Simulation summary

- cubic MgTe in F$\bar{4}$3m, no. 216, temperature: 300: hybrid DFT (HSE06) HSE06 lattice thermal conductivity κ$_{lat}$ in the c direction at 300 K from the phonon Boltzmann equation 17.83 W/(m·K)
- perovskite DyGaO$_{3}$: DFT (r2SCAN) electronic part of the relative permittivity at the r²SCAN level 4.21
- hexagonal ordered InTe$_{0.75}$S$_{0.25}$ in P6$_{3}$mc, no. 186: MPB, on r²SCAN+rVV10 with the gap of HSE06 minimum waveguide pitch (two guides, λ = 1550 nm) 1080 nm
- tetragonal TiMnGa$_{2}$ in P4/mmm, no. 123: DFT (r2SCAN) bulk modulus K 105 GPa